First-principles data

triclinic CuTiPSe₅ (P-1, triclinic), Hᵢ center, optimal growth conditions for forming the defect by r2SCAN+rVV10 with HSE06 band edges -> energy of defect formation with the Fermi level at the gap centre 0.92 eV
2H-gallium monosulfide, V_Ga⁰ center, Ga-rich by r2SCAN+rVV10 -> formation enthalpy 3.39 eV
rhombohedral Hf₃TaC₄ (R-3m, rhombohedral), (01-12) slab, outermost layer half a plane of C, subsurface half a plane of Hf, half a plane of C and HfTa by r2SCAN -> directionally averaged tensile surface stress 0.3 N/m
monoclinic BiTeO₄ (C2, monoclinic), Cl_O center, 4c lattice site at (0.1, 0.3, 0.36) in reduced coordinates by r2SCAN with HSE06 band edges -> (-1/+1) CTL above the VBM 2.49 eV, (-1/+1) CTL below the CBM 1.26 eV
tetragonal Sc₆Ga₂CO (P4/mmm, tetragonal), (101) slab, outermost layer half a plane of Sc₂O, subsurface ScGa by r2SCAN -> surface energy γ 1.67 J m-2
Cu3Nb2O8 (P-1), (112) surface, ending in O over O by r2SCAN -> sphere-integrated magnetisation of the outermost copper atoms 0.63 μ_B
monoclinic SrMo₃O₆(PO₄)₂ (P2₁/m, monoclinic), (001) slab, outermost layer O, subsurface O and O, from the bulk band edges by r2SCAN+U -> conduction band minimum below the vacuum level 4.97 eV
orthorhombic SrCaSn (Pnma, orthorhombic), La_Ca center, optimal growth conditions for forming the defect by r2SCAN with HSE06 band edges -> energy of defect formation with the Fermi level at the gap centre -0.04 eV
anatase TiO2 (I41/amd), Al on Ti's site next to interstitial H by HSE06 -> complex binding energy (positive = bound) for Al_Ti⁰ + Hᵢ⁺¹ ⇌ (Al_Ti–Hᵢ)⁺¹ 0.15 eV, complex binding energy (positive = bound) for Al_Ti⁻¹ + Hᵢ⁺¹ ⇌ (Al_Ti–Hᵢ)⁰ 0.23 eV
tetragonal BaPr₂Sc₂O₇ (P4₂/mnm, tetragonal), La_Ba center by r2SCAN with HSE06 band edges (remark: further charges may be stable) -> unpaired-spin count for q = +1 0.00, unpaired-spin count for q = 0 1
hexagonal Sc₄SbS₃ (P6₃/mmc, hexagonal), (10-10) slab, outermost layer Sc₂SbS₂, subsurface Sc₄S₂ by r2SCAN -> work function φ 3.83 eV
NaPdBr4 (P21/c) by r2SCAN+rVV10 -> calculated Eg (monolayer) 0.78 eV, calculated minimum vertical band gap of the free-standing layer 0.82 eV
hexagonal Al₃BC₃ (P6₃cm, hexagonal), Co_Al center, 6c lattice site at (0.35, 0, 0.89) in reduced coordinates by DD-RSH-CAM -> (-1/0) CTL above the VBM 0.42 eV, (-1/0) CTL below the CBM 2.49 eV
cubic La₃Sn (Pm-3m, cubic), (110) slab, outermost layer half a plane of LaSn, subsurface 2 La by r2SCAN -> shift of the outer Sn atoms toward the vacuum, relative to the slab midplane -0.35 angstrom, shift of the outer La atoms toward the vacuum, relative to the slab midplane -0.10 angstrom
monoclinic LuPS₄ (lutetium orthothiophosphate) (P2₁/c, monoclinic), (100) slab, outermost layer S, subsurface S and S by r2SCAN+rVV10 -> cleavage energy 16.0 meV Å⁻², directionally averaged tensile surface stress 0.0 N/m
trigonal BaTiV₂O₈ (P-3m1, trigonal), (0001) slab, outermost layer half a plane of Ba, subsurface O by r2SCAN -> shift of the outer Ba atoms toward the vacuum, relative to the slab midplane -0.29 angstrom
CdₓGe₁₋ₓTe (x = 0.857) (F-43m, cubic), disordered solid solution by HSE06 -> calculated Eg 1.45 eV
NbVO4 (C2/m), (110) surface, ending in O over O and V by r2SCAN+U -> directionally averaged tensile surface stress 2.0 N/m
orthorhombic PbUO₂(SeO₃)₂ (Pmc2₁, orthorhombic), Tl_Pb center, 2b site (0.5, 0.44, 0.2), under growth conditions most favorable to the defect by r2SCAN with HSE06 band edges (remark: further charges may be stable) -> energy of formation for net charge +1 with the electron chemical potential at the VBM -0.67 eV, energy of formation for net charge 0 with the electron chemical potential at the VBM 0.79 eV, energy of formation for net charge -1 with the electron chemical potential at the VBM 2.11 eV
B19 WIr, (001) slab, outermost layer Ir, subsurface W by r2SCAN -> directionally averaged tensile surface stress 3.7 N/m
orthorhombic BaZnTe₂O₇ (Ama2, orthorhombic), V_Te⁰ center, 4b site (0.25, 0.43, 0.25), under Te-rich conditions by r2SCAN -> formation energy before relaxation 9.03 eV, net moment change 2 μ_B
orthorhombic Sr₃TeS₂ (Immm, orthorhombic), V_S center by DD-RSH-CAM (remark: further charges may be stable) -> (+1/+2) CTL above the VBM 1.52 eV, (+1/+2) CTL below the CBM 1.75 eV, (0/+1) CTL above the VBM 2.61 eV, (0/+1) CTL below the CBM 0.66 eV
orthorhombic Ba₃Ta₂S₇ (Cmmm, orthorhombic) by r2SCAN+rVV10 -> electronic density of states N(EF) with SO coupling 0.26 per eV per atom
wurtzite AlN (P63mc), Ga on Al's site next to Hf on Al's site by HSE06 -> complex binding energy (positive = bound) for Ga_Al⁰ + Hf_Al⁺¹ ⇌ (Ga_Al–Hf_Al)⁺¹ 0.02 eV, complex binding energy (positive = bound) for Ga_Al⁰ + Hf_Al⁰ ⇌ (Ga_Al–Hf_Al)⁰ 0.01 eV, complex binding energy (positive = bound) for Ga_Al⁰ + Hf_Al⁻¹ ⇌ (Ga_Al–Hf_Al)⁻¹ 0.42 eV
rhombohedral ZnAlPS (R3m, rhombohedral), (11-20) slab, outermost layer ZnAlPS, subsurface ZnAlPS, from the bulk band edges by r2SCAN -> valence band maximum below the vacuum level 6.02 eV
hexagonal CsNiBr₃ (caesium nickel bromide) (P6₃/mmc, hexagonal), (11-20) slab, outermost layer half a plane of CsNiBr, subsurface Br by r2SCAN+U+rVV10 -> shift of the outer Br atoms toward the vacuum, relative to the slab midplane 0.53 angstrom, shift of the outer Cs atoms toward the vacuum, relative to the slab midplane -0.25 angstrom, shift of the outer Ni atoms toward the vacuum, relative to the slab midplane -0.53 angstrom
tetragonal lanthanum oxide fluoride (P4/nmm, tetragonal), (001) slab, outermost layer half a plane of F, subsurface La by r2SCAN -> shift of the outer F atoms toward the vacuum, relative to the slab midplane -0.29 angstrom
monoclinic K₃VO₃S (P2₁/m, monoclinic), Hᵢ center by r2SCAN with HSE06 band edges -> PL FWHM (300 K, hole capture, initial charge 0) 0.66 eV
trigonal MgSiTeO₆ (P-31c, trigonal), (0001) slab, outermost layer half a plane of Mg, subsurface 3 O, from the bulk band edges by HSE06 -> conduction band minimum below the vacuum level 2.47 eV
Mn2Cl3F (C2/m) by HSE06 -> calculated Eg (monolayer) 4.98 eV
wurtzite-stannite copper zinc silicon selenide, P_Si center by r2SCAN with HSE06 band edges -> unpaired-spin count for q = +1 0.00, unpaired-spin count for q = 0 1, unpaired-spin count for q = -1 0.00
hexagonal SmPdP (P6₃/mmc, hexagonal), (0001) slab, outermost layer half a plane of Sm, subsurface PdP by r2SCAN -> directionally averaged tensile surface stress -0.1 N/m